Calculated properties

[r²SCAN on r²SCAN+rVV10 geometries] hydroxylated monoclinic ZrO₂(1̄11) surface (4.5 bridging OH/nm²), surface Zr atom (bonded to 6 O, and to Cl of the adsorbate; 1.6 Å below the adsorbate-free surface's top heavy atom) beside the adsorbed product of the step O-HfCl3* + H2O → O-HfCl2(OH)* + HCl (earlier: HfCl4 binds at O-H and loses Cl as HCl), surface concentration Γ = 0.75 nm⁻² (remark: the product may have lower forms): Zr Bader charge (ground state) = 2.63 e, atoms-in-molecules (AIM) charge on Zr with the core vacancy present and its charge counted = 2.69 e